Computed values

## hematite (Fe$_{2}$O$_{3}$)
r²SCAN+U+rVV10 results
bulk elastic modulus: 220 GPa
lab value: bulk modulus 199 GPa (hematite, diamond-anvil powder XRD)

## Ag$_{2}$HgGeTeS$_{3}$ (No. 8)
r²SCAN+rVV10 results
bulk elastic modulus: 49 GPa

## CaTeO$_{3}$ (No. 4)
r²SCAN results
bulk elastic modulus: 29 GPa

## Th2HgC (R3m)
r²SCAN results
bulk elastic modulus: 83 GPa

## PdRh2Te6 (C2/m)
r²SCAN results
bulk elastic modulus: 49 GPa

## Cr$_{2}$TaO$_{6}$ (No. 136)
r²SCAN results
bulk elastic modulus: 245 GPa

## ThFeAsN (No. 129)
r²SCAN results
bulk elastic modulus: 90 GPa

## chalcopyrite ZnSnP$_{2}$ (No. 122)
r²SCAN+rVV10 results
bulk elastic modulus: 76 GPa
lab value: bulk modulus 69.4 GPa (chalcopyrite, 298 K)

## Sr$_{4}$Ga$_{3}$Ge (No. 25)
r²SCAN+rVV10 results
bulk elastic modulus: 36 GPa

## B20 ReSi
GGA-PBEsol results
bulk elastic modulus: 269 GPa

## IrCuB (Fdd2)
r²SCAN results
bulk elastic modulus: 202 GPa

## Sr$_{3}$WN$_{3}$ (No. 176)
r²SCAN results
bulk elastic modulus: 61 GPa